Q: What does hybrid DFT (HSE06) give for the vacancy–N complex (VO–NO) in zircon-type ZrSiO₄ (charge +2, spin 1/2, about Cs symmetry, nucleus: Zr with 6 O at 2.05 to 2.33 Å and 1 N at 2.23 Å, 2.23 Å from the atom with the most spin) (remark: the isotropic part lacks core polarization)?
A: The b(⁹¹Zr) (axial hf coupling, A∥ = a + 2b) is 1.11 MHz.

Q: What does hybrid DFT (HSE06) give for a near-interface Si vacancy in Al₂O₃/Si(001) (on the Si side, 4.6 Å from interface 1 (Al₂O₃ on the top (001) face of Si), site with 4 Si nearest neighbors) (remark: one site in one model)?
A: The net spin moment of the cell at charge +2 is 0.00 μ_B and the minimum Si–Si distance across the vacancy (q = +2) is 2.80 angstrom.

Q: What does RPBE//r2SCAN+rVV10 give for the removal of one surface atom as GaCl3(g) on (0001) surface of GaN, three quarters of its topmost gallium atoms capped by OH and the remainder by H₂O, after exchanging 8.6 OH per square nanometer for chlorine (periodic surface cell, 1.05 nm² in area) (remark: not checked against measurements; a rebuilt layer, which a real surface needn't reach; an upper bound; the polar slab has an unscreened field; the starting surface has a lower form)?
A: The ΔE_rem (minimum over sites found, any ligands supplied by the surface) is 1.56 eV.

Q: What does r2SCAN+rVV10 give for the reaction Si-O + HCl → Si-Cl + H-O of one molecule with one Si-O bond in glassy HfSiO₄ (in the final state of the reaction at Si in 4-fold O coordination, cleaving a typical 1.62 Å bond to O that linked 2 Si at an angle of 138°) (remark: a learned potential made the glass; other bonds change too; the attacked bond doesn't fully break)?
A: The Bader charge on the attacked Si atom is 3.19 e, the Bader charge on the leaving O atom is -1.49 e, the net Bader charge on the reacting molecule's Cl is -0.76 e and the Bader charge on the transferred H atom is 0.67 e.

Task: estimate the ωB97M-V/SMD//B3LYP-D4 result for Si-Si scission by NH₂O⁻(aq) (Si model cluster: SiF₃-SiH₃) (microsolvated by 3 extra waters, 1 mol/L etchant, associative route) (remark: this method missed its lab check; no saddle was found, so a constrained structure stands in for it).
Answer: electronic energy of transition state 1 (silicon–nitrogen bond formation) referenced to the infinitely separated reactants -9.8 kJ/mol

Task: estimate the B3LYP-D4/C-PCM result for the third transition state in the aqueous cleavage of the Si-Si bond of SiH2(OH)-SiH3 (a cluster model of silicon) by OH⁻ with N(CH3)4⁺ (3 further explicit waters, etchant at 1 mol/L, its parts already together, associative path; at this point: H transfer).
Answer: Si(central)–Si(leaving) bond length 4.120 angstrom and imaginary-mode frequency νi (magnitude) 1050 cm^-1

Task: estimate the ωB97M-V//ωB97X-D3(BJ) result for the gas-phase dissociation GeF(hmds)⁺ → GeF + hmds⁺ (rearranged) (hmds: bis(trimethylsilyl)amido) (remark: not checked against measurements).
Answer: 0 K dissociation energy 1.20 eV

Q: What does ωB97M-V//ωB97X-D3(BJ) give for the gas-phase dissociation ScCl2(OSiMe3)⁻ → ScCl(OSiMe3) + Cl⁻ (remark: not checked against measurements)?
A: The 0 K dissociation energy is 3.09 eV.

Task: estimate the RPBE result for niobium at the coincidence interface joining Ru(0001) to bcc Ta(110) (1 solute per 0.76 nm², 6:5 surface unit cell match, twist angle 19.5°, Ta strain 0.2% and -1.8%) (remark: not checked against measurements; an idealized interface, with no sites tried inside the Ta).
Answer: solute binding energy at the most stable site relative to a substitutional site in bulk Ru, negative if bound -0.17 eV

Q: What does r2SCAN+rVV10 give for the ligand transfer F* + Sn(acac)2 → acac* + SnF(acac), which hands acac to a top Al atom (originally bonded to 2 O and 2 F) on fluorinated α-Al₂O₃ (0001) surface with an F coverage of 10.2 nm⁻² (periodic surface cell, 1.37 nm² in area) (remark: the starting site has a lower form)?
A: The ZPE correction to the adsorption energy before reaction is 0 eV and the ΔZPE of reaction (separated reactants → separated products) is 0.00 eV.

Q: What does DD-PBE0 on HSE06 geometries give for Au incorporated on the Ga sublattice (AuGa) in zinc blende GaP [F4̄3m, No. 216] (charge -1, spin 1/2, about Cs symmetry, nucleus: P with 4 Ga at 2.36 to 2.38 Å, 7.69 Å from the atom with the most spin, mean of 2 alike) (remark: the isotropic part lacks core polarization)?
A: The A_iso(³¹P) is 27.9 MHz and the dipolar ³¹P hyperfine coupling T (A∥ = A_iso + 2T) is 9.54 MHz.

Task: estimate the r2SCAN on HSE06 geometries result for Y incorporated on the Hf sublattice (YHf) in HfZrO₄ [Pc, No. 7] (polar orthorhombic phase, Hf and Zr in alternate (001) planes, charge 0, spin 1/2, about C1 symmetry, nucleus: Hf with 7 O at 2.09 to 2.21 Å, 2.13 Å from the atom with the most spin) (remark: a lower, rearranged state exists; the defect's images may have set the spin's place).
Answer: spin density integrated over the atom's Voronoi cell -0.010 electrons

Task: estimate the HSE06 (partly with r2SCAN force constants) + T-matrix and Boltzmann transport result for the Zn interstitial (Znᵢ) in cubic BN (N_defect = 1E+20 cm-3, zero defect charge) (remark: the same calculation in r2SCAN missed its lab check; from a small supercell, whose images affect the defect strongly).
Answer: κL (300 K, massless defect, IFC perturbation only) 256 W/mK

Task: estimate the hybrid DFT (HSE06) result for a V_O+2F defect near the interface of Al₂O₃ on GaAs(001) with an As-terminated surface (1.8 Å deep in a-Al₂O₃ from interface 1 (top As-terminated (001) surface of GaAs)) (remark: one site in one model; shallow levels aren't counted).
Answer: stable charge state across the GaAs band gap 0.00 e

Q: What does LDA + Kubo-Greenwood on PBEsol geometries give for random substitution of aluminum by tungsten in CuAl₂ [I4/mcm, No. 140] (concentration 4% on the aluminum sublattice, 2.9 per 100 sites overall, frozen ions, orientationally averaged)?
A: The residual resistivity ρ0 is 46.6 μΩ·cm and the residual electrical resistivity normalized by defect concentration is 16 μΩ cm per % of sites.

Q: What does ωB97M-V//ωB97X-D3(BJ) give for the gas-phase dissociation Mo(CO)5(py)⁺ → Mo(CO)5⁺ + pyridine (py: pyridine) (remark: not checked against measurements; far from the other functionals)?
A: The 0 K dissociation energy is 2.35 eV.

Task: estimate the PBE0-D3(BJ)//ωB97X-D3(BJ) result for the gas-phase ligand exchange TiCpCl3 + AlCl3 → TiCl4 + AlCpCl2 (remark: not checked against measurements; the saddle lies below the separated products).
Answer: ΔH‡ (298 K, singlet path, vs. separated reactants) 73.6 kJ/mol

Q: What does r2SCAN ΔSCF on r2SCAN+rVV10 geometries give for a C atom (in C2H5Zn; bonded to 3 H and C) of the adsorbed product of the step ZnEt2 → ZnEt* + Et* on clean Cu(100) (surface coverage 0.99 nm⁻²) (remark: not checked against measurements; the product may have lower forms)?
A: The C 1s core-level shift vs. C bonded to 3 H and C in gaseous DEZ (adsorbate-free surface work function added) is -1.40 eV, the initial-state part of the C 1s shift (relative to C bonded to 3 H and C in gaseous ZnEt2, after adding the adsorbate-free surface's work function) is 0.38 eV and the final-state (screening) part of the C 1s shift (relative to C bonded to 3 H and C in gaseous ZnEt2, after adding the adsorbate-free surface's work function) is -1.78 eV.

Task: estimate the r2SCAN+rVV10 result for polar orthorhombic (Pca21) HfO₂ with La on 6.25% of the cation sites and compensating vacancies on 1.56% of the O sites ((001) thin film under 0% epitaxial strain, equal biaxial, one Hf₃₀La₂O₆₃ SQS supercell, single-domain, Cartesian 1 along the longest lattice vector of the polar cell, 3 along +P with fluorite as the zero of polarization).
Answer: clamped-ion piezoelectric constant e33 0.58 C/m², ion-relaxation contribution to e33 -2.03 C/m² and clamped-ion C33 436 GPa

Q: What does DD-PBE0 on HSE06 geometries give for F on O's site next to Sr on Hf's site in monoclinic HfO2 [P21/c] (charge 0, spin 1/2, on the O site with 3 Hf at a mean 2.08 Å, about C1 symmetry, nucleus: Hf with 7 O at 2.03 to 2.27 Å, 3.91 Å from the atom with the most spin) (remark: this charge is never the stable one; the isotropic part lacks core polarization)?
A: The isotropic hyperfine coupling constant of ¹⁷⁷Hf is 7.97 MHz and the dipolar ¹⁷⁷Hf hyperfine coupling constant T (A∥ = a_iso + 2T) is 3.40 MHz.

Task: estimate the PBEsol on HSE06 geometries result for Be on Ga's site next to In on Ga's site in β-Ga2O3 [C2/m] (charge +1, spin 1, on the Ga site with 4 O at a mean 1.84 Å and the Ga site with 6 O at a mean 2.00 Å, about C1 symmetry, nucleus: Ga with 6 O at 1.91 to 2.16 Å, 2.16 Å from the atom with the most spin).
Answer: ⁶⁹Ga quadrupole coupling constant 17.7 MHz and spin density integrated over the atom's Voronoi cell -0.006 electrons

Task: estimate the r2SCAN+rVV10 result for the Re adatom defect in free-standing monolayer MoS₂ (2H phase) (remark: the same atoms are lower as another defect; not checked against measurements).
Answer: neutral defect formation energy (hcp rhenium reference) 5.85 eV

Q: What does DFT (r2SCAN) give for Au [Fm3̄m, No. 225] ([100] tensile deformation with full transverse and shear relaxation) (remark: past the first instability in r2SCAN)?
A: The minimum eigenvalue of the acoustic tensor at 7.5% tensile strain is -0.9 GPa.

Task: estimate the hybrid DFT (HSE06) result for P on C's site next to Sc on Si's site in 4H-SiC [P63mc] (4H polytype, charge +1, spin 1/2, on the quasi-cubic site of C and the quasi-cubic site of Si, about Cs symmetry, nucleus: Sc with 4 C at 2.07 to 2.37 Å and 1 P at 2.43 Å, part of the defect, 2.14 Å from the atom with the most spin).
Answer: spin density integrated over the atom's Voronoi cell 0.093 electrons, Ns↑ − Ns↓ in the atom's PAW sphere 0.004 electrons, net p-electron spin within the atom's projector augmented-wave sphere 0.031 electrons and d contribution to the site's PAW-sphere spin magnetisation 0.090 electrons

Q: What does DFT-PBEsol give for a CuInP2S6-type monolayer of CuInP2Se6 (at +4% biaxial strain, relaxed from a polar start, dipole pointing up) (remark: not checked against measurements)?
A: The a is 6.621 angstrom, the vertical centre-to-centre distance between the highest and lowest atoms is 3.45 angstrom, the P_2D (out of plane, positive upward) is 2.92 pC/m, the V(top vacuum) − V(bottom vacuum) is 0.330 V and the mean in-plane 2D stress, positive if tensile is 2.42 N/m.

Task: estimate the optB88-vdW//rev-vdW-DF2 result for the reaction Co(iPr-amd)2(g) + 2/3 Si3H8(g) → CoSi2(s) + 2 CH3CH(CH3)NCCH2(g) + 2 CH3CN(g) + C2H4(g) + 17/3 H2(g) (iPr-amd: N,N'-diisopropylacetamidinate) (remark: this method missed its lab check, putting depositions too far uphill).
Answer: reaction energy (electronic) 4.59 eV, Gibbs free energy change at 200 °C for gaseous reactants and products each at 1 bar -2.73 eV, Gibbs free energy change at 300 °C for gaseous reactants and products each at 1 bar -4.02 eV and Gibbs free energy change at 400 °C for gaseous reactants and products each at 1 bar -5.30 eV

Q: What does hybrid DFT (HSE06) give for the O–Si complex (Oᵢ–Si_Zr) in monoclinic ZrO₂ (charge +1, spin 1/2, about C1 symmetry, nucleus: Zr with 8 O at 2.04 to 2.71 Å, 2.71 Å from the atom with the most spin) (remark: the isotropic part is numerically unsure by about 3 MHz; the isotropic part lacks core polarization)?
A: The isotropic component of the ⁹¹Zr hyperfine tensor is 2.93 MHz.

Task: estimate the transition-state theory with Eckart tunneling on ωB97M-V//ωB97X-D3(BJ) result for the protolytic elimination of HF from WOF₄ + CH₃SH to form WO(CH₃S)F₃ in the gas phase (remark: this method missed its lab check on rates).
Answer: log10 of the bimolecular rate constant in cm³/(molecule·s) at 100 °C (high-pressure limit) -20.5, log10 of the bimolecular rate constant in cm³/(molecule·s) at 200 °C (high-pressure limit) -19.1, log10 of the bimolecular rate constant in cm³/(molecule·s) at 300 °C (high-pressure limit) -18.2 and log10 of the bimolecular rate constant in cm³/(molecule·s) at 400 °C (high-pressure limit) -17.5

Task: estimate the r2SCAN ΔSCF result for an O atom (neighbours Ga at 1.83 Å (which has 4 O), Zn at 2.01 Å (4 O), In at 2.11 Å (4 O); 2.61 Å from the defect) at an O vacancy holding one H (charge -1; as H on metal; the missing O was bonded to 1 In, 1 Ga and 1 Zn; nearest metals Ga at 1.7 Å, Zn at 1.7 Å, In at 2.4 Å, Ga at 2.6 Å and In at 2.9 Å) in non-crystalline InGaZnO₄ (remark: not checked against measurements; a learned potential made the glass; it may ionize in a larger cell; metals trap two of the electrons, and in HSE06 such forms are almost never as stable as charge +1; without the cell's charged background, about 0.2 eV higher per unit of positive charge).
Answer: O 1s chemical shift in binding energy, referenced to the average of all O sites in the defect-free film 0.09 eV

Task: estimate the rev-vdW-DF2 result for MoBr₂* + H* → MoBr* + HBr* over the Mo/Si-terminated (110) face of tetragonal MoSi₂ (remark: this method missed its lab check; no saddle, and the path may rise further).
Answer: proposed-path barrier height with the reactants adsorbed far apart as the zero of energy 1.98 eV

Task: estimate the LAK + Landauer transport result for O at the Σ9 (221)[1-10] symmetric tilt grain boundary in fcc Ir (substituting for Ir, 2.25 solute atoms per nm²) (remark: the same calculation in r2SCAN missed its lab check on pure metals' clean boundaries; may not be converged).
Answer: RA_doped − RA_clean 0.088 fΩ m², ASR (area-specific resistance) 0.762 fΩ m², mean electron reflection probability 59.5 % and Landauer conductance per unit cross-sectional area 0.7806 ×10¹⁵ S/m²

Q: What does PBEsol ΔSCF on r2SCAN+rVV10 geometries give for a Cl atom (in Cl2Ge; bonded to Ge; one of 2 alike) of the adsorbed product of the step O-H* + O-GeCl3* → (O)2GeCl2* + HCl (earlier: GeCl4 binds at O-H and loses Cl as HCl) on amorphous SiO₂ bearing 4.1 OH groups per square nanometer (surface coverage 0.69 nm⁻²) (remark: its lab check passed, but had no case like this; one small patch, and a learned potential made the glass; the surface is metastable, as it has a lower form; the product may have lower forms)?
A: The Cl 2p3/2 BE (vs. E_vac of the adsorbate-free surface, one-point calibration to experiment) is 205.78 eV.